Simulation summary

When a neutral V_Mo center (next to 6 C) in CrMoCN [P-3m1, No. 164] (pure-element reservoirs, 32-atom supercell) is calculated with PET-OMAD-S (machine-learned potential), the formation enthalpy is 4.5 eV.